Calculated properties

Compound  Space group  System  Functional  ⟨σ∥⟩ (tension positive) [GPa]
Lu4CuIn3  P4/mmm  +0.8% biaxial strain in the (001) plane  DFT-r2SCAN  0.738